DFT results

With r²SCAN, we obtain for Y10OsAl3 (space group P63/mmc) a bulk resistivity times mean free path along the axis where the product is largest of 50.1 ×10⁻¹⁶ Ω m².

Calculations on AuSbSe (space group Pm) with r²SCAN yield a bulk resistivity times mean free path along the axis where the product is largest of 75.6 ×10⁻¹⁶ Ω m².

Calculations on Hf5NbN6 (space group C2/m) with r²SCAN yield a bulk resistivity times mean free path along the axis where the product is largest of 13.5 ×10⁻¹⁶ Ω m².

Calculations on SrNi2Zn2 (space group Fddd) with r²SCAN yield a bulk resistivity times mean free path along the axis where the product is largest of 29.5 ×10⁻¹⁶ Ω m².

With r²SCAN, we obtain for LaRh2IrGa4 (space group R-3m) a bulk resistivity times mean free path along the axis where the product is largest of 70.3 ×10⁻¹⁶ Ω m².

Calculations on NbNiP (space group Pnma) with r²SCAN yield a bulk resistivity times mean free path along the axis where the product is largest of 45.4 ×10⁻¹⁶ Ω m².

Calculations on Pd3Pt3Sn2 (space group Pmmm) with r²SCAN yield a bulk resistivity times mean free path along the axis where the product is largest of 57.3 ×10⁻¹⁶ Ω m².

With r²SCAN, we obtain for Sr3Cu2In4 (space group C2/m) a bulk resistivity times mean free path along the axis where the product is largest of 46.7 ×10⁻¹⁶ Ω m².